Simulation summary

| Compound | System | Theory | Remark | Defect-induced initial-state O 1s core-level shift for one atom 3.4 Å from the defect center [eV] | Initial-state O 1s BE shift due to the defect for the atom with the lower of 2 distinct values 3.7 Å from its center [eV] | Defect-induced O 1s core-level binding energy shift (initial-state approximation, single atom at 3.7 Å from the defect centre, higher-valued of 2 groups there) [eV] | Defect-induced initial-state Hf 4f core-level shift for one atom 3.9 Å from the defect center [eV] |
|---|---|---|---|---|---|---|---|
| HfO2/SiO2 on Si(110) | interstitial H (charge -1; 3.7 Å into the amorphous HfO2 from the SiO2/HfO2 interface nearest the channel's lower face; nearest its centre are H at 0.0 Å, Hf at 2.0 Å and Hf at 2.2 Å) in a stack | PBEsol on HSE06 geometries | atoms' shifts narrowly missed their lab check; one small model of the interface; includes a wider rearrangement of the stack | 0.04 | -0.07 | 0.00 | 0.03 |